NbV3O8 (Cm) by r2SCAN meta-GGA -> magnetic moment 0.33 Bohr magnetons per atom